compound & space group & case & theory & remark & result \\
\hline
AlHfNaO$_4$ & I$\bar{4}$, tetragonal & on the lattice of NaAlVO4 & DFT-PBEsol & without LO-TO splitting & ω$_{max}$(Γ) 837 cm^-1 \\
RbLiSeO4 & F-43m & - & DFT-PBEsol & - & mean atomic volume 19 Å^3/atom \\